Crystal & System & Theory & Result \\
\hline
gas-phase ligand-exchange reaction GeH3Cl + BH3 → GeH4 + BH2Cl & - & ωB97X-D3(BJ) & length of the reacting Ge–Cl bond in the first reactant 2.15 Å; Mayer bond order of the reacting Ge-Cl bond in the first reactant 1.01; Hirshfeld partial charge on the Ge atom of the first reactant 0.33 e; reacting B-H bond distance in reactant 2 1.20 Å; Mayer bond order (MBO) of the reactive B–H bond in the second reactant 0.98; Hirshfeld partial charge on the B atom of the second reactant 0.18 e \\
exit-channel complex of the gas-phase GeCl2(CH3)2 + Al(CH3)3 → GeCl(CH3)3 + Al(CH3)2Cl ligand exchange & singlet & ωB97X-D3(BJ) & Ge–Cl separation for the bond that undergoes scission in the reaction 3.77 Å; Mayer bond order of the Ge–Cl bond broken in the reaction 0.03; Al–C separation for the bond that undergoes scission in the reaction 3.94 Å; Mayer bond order of the Al–C bond broken in the reaction 0.00; r(Ge–C) for the bond made in the reaction 1.93 Å; Mayer bond index of the Ge-C bond that the reaction creates 1.10 \\